DFT results

Calculations on HfCr4Al3 in P4/mmm with PBEsol (remark: without LO-TO splitting) yield a top optical phonon of 320 cm⁻¹. With PET-OMat-S (machine-learned potential), we obtain for Ni<sub>2</sub>PtCoSi<sub>4</sub> in #6 (remark: without LO-TO splitting) a top optical phonon of 433 cm⁻¹. With PET-OMat-S (machine-learned potential), we obtain for Al<sub>2</sub>Pt<sub>2</sub>CoCrTi<sub>2</sub> in #47 (remark: without LO-TO splitting) a top optical phonon of 334 cm⁻¹. With rVV10, we obtain for C<sub>10</sub>H<sub>4</sub>N<sub>2</sub>S<sub>2</sub> in #2 (remark: without LO-TO splitting) a top optical phonon of 3134 cm⁻¹. With PBEsol, we obtain for Pt<sub>5</sub>Co<sub>3</sub> in #123 (remark: without LO-TO splitting) a top optical phonon of 264 cm⁻¹. Calculations on Al<sub>3</sub>Ga<sub>4</sub>P<sub>3</sub>Sb<sub>4</sub> in #160 with SevenNet-0 (machine-learned potential) (remark: without LO-TO splitting) yield a top optical phonon of 406 cm⁻¹. Calculations on C<sub>22</sub>H<sub>18</sub>O<sub>2</sub> in #2 (pressurized to 2 GPa) with CHGNet 0.3.0+D3(BJ) (machine-learned potential) (remark: doubtful: it relaxed to a cell whose proportions differ from the given one's by over 8%; without LO-TO splitting) yield a top optical phonon of 3189 cm⁻¹. Calculations on RhKCl<sub>6</sub> in #148 with SevenNet-0 (machine-learned potential) (remark: doubtful: it relaxed to a cell whose proportions differ from the given one's by over 8%; without LO-TO splitting) yield a top optical phonon of 322 cm⁻¹. Calculations on a free-standing 2D crystal of NbSn<sub>2</sub>S<sub>6</sub> with MACE-MPA-0 (machine-learned potential) (remark: without LO-TO splitting) yield a top optical phonon of 310 cm⁻¹. With SOGGA11, we obtain for ordered Hg<sub>0.75</sub>Mg<sub>0.25</sub>S in #38 (remark: without LO-TO splitting) a top optical phonon of 291 cm⁻¹. With r2SCAN, we obtain for lithium uranate in #65 (remark: without LO-TO splitting) a top optical phonon of 718 cm⁻¹. Calculations on Ti4GaC2S in P-6m2 with PBEsol (remark: without LO-TO splitting) yield a top optical phonon of 647 cm⁻¹. With PET-OMat-S (machine-learned potential), we obtain for Sn<sub>4</sub>Cu<sub>4</sub>La<sub>3</sub> in #217 (remark: without LO-TO splitting) a top optical phonon of 235 cm⁻¹. Calculations on Co5Pd4 in I4/mmm with EAM (force field) (remark: without LO-TO splitting) yield a top optical phonon of 247 cm⁻¹. With rVV10, we obtain for Fe<sub>4</sub>CuV<sub>5</sub> in #123 (remark: without LO-TO splitting) a top optical phonon of 297 cm⁻¹. With MACE-MPA-0 (machine-learned potential), we obtain for Ag<sub>2</sub>PdSe in #63 (remark: without LO-TO splitting) a top optical phonon of 224 cm⁻¹. With PBEsol, we obtain for W<sub>6</sub>MoTa in #65 (remark: without LO-TO splitting) a top optical phonon of 242 cm⁻¹. Calculations on TiAg3 in P4/nmm with EAM (force field) (remark: without LO-TO splitting) yield a top optical phonon of 257 cm⁻¹. With MACE-MPA-0 (machine-learned potential), we obtain for Na4CuP2 in R-3m (remark: without LO-TO splitting) a top optical phonon of 381 cm⁻¹. Calculations on Ga<sub>4</sub>InAlAg<sub>2</sub>La<sub>2</sub> in #25 with HSE06 (remark: without LO-TO splitting) yield a top optical phonon of 262 cm⁻¹. Calculations on CaAuZn3 in I4mm with HSE06 (remark: without LO-TO splitting) yield a top optical phonon of 187 cm⁻¹. With SevenNet-0 (machine-learned potential), we obtain for Li2Ga2O3Te in C2 (remark: without LO-TO splitting) a top optical phonon of 598 cm⁻¹. With PBEsol, we obtain for SnCr<sub>3</sub> in #223 (remark: without LO-TO splitting) a top optical phonon of 300 cm⁻¹. With PET-OMAD-S (machine-learned potential), we obtain for CdRb<sub>2</sub>SiTe<sub>4</sub> in #121 (remark: without LO-TO splitting) a top optical phonon of 336 cm⁻¹. With PBEsol, we obtain for Mo4TaN4 in I4/m (remark: without LO-TO splitting) a top optical phonon of 578 cm⁻¹. Calculations on BaKP in #216 with PET-MAD-S 1.6 (machine-learned potential) (remark: without LO-TO splitting) yield a top optical phonon of 182 cm⁻¹. With PBEsol, we obtain for BaIr2Ga5 in Immm (remark: without LO-TO splitting) a top optical phonon of 326 cm⁻¹. Calculations on Fe2ZnSn4 in R-3m with PBEsol (remark: not the ground state; without LO-TO splitting) yield a top optical phonon of 230 cm⁻¹. With SevenNet-0 (machine-learned potential), we obtain for ZnY<sub>2</sub>Si in #123 (remark: without LO-TO splitting) a top optical phonon of 192 cm⁻¹. Calculations on BiLa<sub>6</sub>Se<sub>8</sub> in #225 with r2SCAN (remark: without LO-TO splitting) yield a top optical phonon of 178 cm⁻¹. Calculations on In<sub>6</sub>NiCo in #123 with PET-OMat-S (machine-learned potential) (remark: without LO-TO splitting) yield a top optical phonon of 159 cm⁻¹. Calculations on NiTaTiGe<sub>5</sub> in #123 with PBEsol (remark: without LO-TO splitting) yield a top optical phonon of 275 cm⁻¹.